Simulation summary

crystal & symmetry & theory & remark & formation energy referenced to the Cm phases of Ga$_4$TeSeS$_2$ and Al$_4$TeSeS$_2$ [meV atom⁻¹] \\
\hline
AlGa₃TeSeS₂ & Cm, No. 8 & HSE06+D3(BJ) & doubtful: it includes the strain energy of another functional's geometry & -23.47 \\